Simulation summary

Formula  Space group  System  Theory  Remark  Result  expt.
KH2PO4  P-1  -  G0W0 from r²SCAN  -  one-shot GW band gap 9.10 eV  KH2PO4 (I-42d): band gap = 6.95 eV (298 K)
GeIn$_2$MgN$_4$  I$\bar{4}$2m, #121  -  hybrid DFT (HSE06)  -  calculated VBM–CBM gap 1.99 eV  -
La2CuAl7  I4/mmm  -  DFT (r2SCAN)  -  mean atomic volume 20.4 Å³ per atom  -
CuLaNiSi$_2$  I$\bar{4}$m2, #119  (103) surface plane, spin-unpolarized  DFT (r2SCAN)  -  surface energy σ 1.23 J/m2  -
Ga$_2$GeN$_4$Zn  I$\bar{4}$2m, #121  neutral N vacancy ($\mathrm{V_{N}}$)  DFT (r2SCAN)  -  vacancy-induced change in total magnetic moment 1 μ_B  -
As$_3$Ga$_2$In  Cc, #9  (010) surface plane  DFT (r2SCAN)  on (010), next to As and In  activation barrier E$_a$ for H$_2$(ads) dissociation calculated with the r2SCAN functional 0.82 eV; r²SCAN barrier height E$_b$ for dissociative chemisorption of gaseous H$_2$ 0.765 eV; r2SCAN energy of H$_2$ fragments coadsorbed on neighboring sites 0.04 eV; r2SCAN transition-state energy for H$_2$ dissociation 0.76 eV  -
IrNbNi$_2$  Cmcm, #63  -  r²SCAN, harmonic  -  lowest Γ-point optical phonon frequency (r2SCAN, negative if imaginary) 104 cm-1; r2SCAN maximum zone-center phonon frequency without the nonanalytic correction 251 cm-1; lowest phonon frequency at cell-doubling wave vectors from r2SCAN (negative values denote imaginary modes) 77 cm-1; r2SCAN most negative phonon frequency (0 if no imaginary modes) 0 cm-1; maximum phonon energy ħω_max (r²SCAN) 255 cm-1; phonon DOS centroid (r2SCAN) 181 cm-1  -
ordered Ga$_{0.75}$Al$_{0.25}$N  Pmn2$_1$, #31  neutral N vacancy ($\mathrm{V_{N}}$)  DFT (r2SCAN)  -  vacancy-induced change in total magnetic moment 1 μ_B  -
GaGeLi  P6$_3$mc, #186  (10$\bar{1}$0) surface plane  DFT (r2SCAN)  -  surface energy σ 0.75 J/m2  -
ErMoO4Cl  C2/m  -  DFT (r2SCAN)  4f moments left out  net magnetization 0.00 μ_B/atom  -
OSn$_3$Zr$_5$  P6$_3$/mcm, #193  -  DFT (r2SCAN)  -  elongation of the Wulff shape 1; flatness of the Wulff polyhedron 1.2; Wulff area ratio A$_{hkl}$/A$_{total}$ for the dominant form 42 %; mean specific surface energy of the Wulff polyhedron 1.499 J/m2; formation energy at a particle size of 5 nm -0.914 eV atom⁻¹; Wadell sphericity of the Wulff polyhedron 0.97  -
Ag$_7$Cr$_8$Hf$_8$PbS$_{32}$  Fmm2, #42  -  DFT (r2SCAN)  -  ρ$_{calc}$ 5.47 g/cm^3; signed distance to the hull of all other phases (positive above) 35 meV/atom; energy of cohesion 4.68 eV atom⁻¹; density of states at the Fermi level 0.21 per eV per atom  -
BiO$_6$Y$_3$  R$\bar{3}$, #148  Li at an interstitial site ($\mathrm{Li_{i}}$)  the study of a defect (r²SCAN, against HSE06's band edges)  -  defect formation energy at mid-gap under the most favorable growth conditions 1.83 eV; interstitial E$_f$ at E$_F$ = E$_g$/2 (elemental chemical potential) -0.14 eV  -
AgAuI$_4$  C2/c, #15  neutral I vacancy ($\mathrm{V_{I}}$), under iodine-rich conditions  r²SCAN+rVV10  -  formation enthalpy 1.09 eV  -
NiAs-type scandium monotelluride  -  (10$\bar{1}$0) surface plane  RPBE  -  RPBE adsorption energy of H -0.39 eV; DFT-RPBE OH adsorption energy -1.75 eV; relative adsorption energy E$_{ad}$(H) − E$_{ad}$(OH) at the RPBE level 1.36 eV  -
Fe5Co4  I4/mmm  (110) surface, slab: large  RPBE  -  RPBE adsorption energy of O -0.416 eV  -
O$_6$Sc$_3$Y  Ia$\bar{3}$, #206  Co-for-Y substitution ($\mathrm{Co_{Y}}$)  r²SCAN, against HSE06's band edges  -  donor ionization energy ΔE$_D$ from the conduction band edge 3.83 eV; acceptor level above the VBM 2.44 eV; ionization energy of the deepest defect level, measured from the nearer band edge 2.44 eV  -
MnN$_{12}$Zr$_{23}$  Pmm2, #25  -  DFT (r2SCAN)  -  mean atomic volume 16.0 Å³ per atom  -
AlSb  F-43m  -  derived from HSE06, and from the study of doping limits (r²SCAN, against HSE06's band edges)  -  Fermi energy range ΔE$_F$ between the two doping limits 2.39 eV  -
HfNZr$_2$  Cmc2$_1$, #36  element: Zr  DFT (r2SCAN)  -  mean screening shift of the Zr 3d5/2 core level 0.15 eV  -
Fe$_4$Ge$_2$Tm  P4$_2$/mnm, #136  neutral Fe vacancy ($\mathrm{V_{Fe}}$), under iron-rich conditions  DFT (r2SCAN)  -  formation enthalpy 1.19 eV  -
Fe$_2$Mn$_5$  C2/c, #15  -  DFT (r2SCAN)  -  ΔE$_f$ 0.08 eV atom⁻¹  -
C$_2$V$_3$  Cmcm, #63  C interstitial ($\mathrm{C_{i}}$)  DFT (r2SCAN)  -  Δμ$_{tot}$ of the cell upon incorporation of a single C atom 0.00 μ_B  -
rock salt manganese mononitride  -  (100) surface plane  DFT (r2SCAN)  on (100), next to Mn and N  r²SCAN barrier height E$_b$ for dissociative chemisorption of gaseous H$_2$ 1.109 eV; r2SCAN energy of H$_2$ fragments coadsorbed on neighboring sites 0.53 eV; r2SCAN transition-state energy for H$_2$ dissociation 1.11 eV  -